tetragonal La2PdCuSb4 (P-4m2, #115), +3% biaxial strain in the (001) plane, other dimensions held
functional: PBEsol
theoretical E_g: 0.00 eV

trigonal InGa3SeS3 (P3m1, #156), +1.6% biaxial strain in the (0001) plane, other dimensions held
functional: LDA
theoretical E_g: 0.76 eV